Q: What does PET-OMAD-S (machine-learned potential) give for a neutral Au-on-Ir antisite (Au$_{Ir}$) in LaIrAuAl$_5$ (Imm2) (32-atom supercell, elemental reference states)?
A: The formation energy E$_f$ is 0.96 eV.

Task: estimate the HSE06 result for a (100) slab of MnAu$_2$Ag (I-4m2) (d$_{slab}$ = 4.0 Å).
Answer: work function 4.44 eV